HSE predicts that a sheet of GeSe (uniaxial strain of -1% in the sheet plane, transverse to the shortest primitive vector) has a calculated band gap of 1.21 eV.
GGA-PBE gives LiF (+1% [001] uniaxial strain) a theoretical density of 2.565 g/cc, a mean distance to the closest neighbouring atom of 2.024 angstrom, a minimum first-shell distance around Li of 2.024 angstrom, a largest Li–ligand distance in the first coordination shell of 2.050 angstrom and an average transverse strain of -0.280 %. Experiment gives unstrained LiF (cubic, Fm-3m) a density of 2.63 g/cm³.
rev-vdW-DF2 predicts that trigonal CoCl₂ in P3̄m1, No. 164 has a B0 of 27 GPa. As measured, CoCl2 (R-3m) has a bulk modulus of 22.9 GPa.
HSE gives rhombohedral LaSb₂FeO₆ in R3, No. 146 a largest atomic spin magnetic moment of 4.184 Bohr magnetons.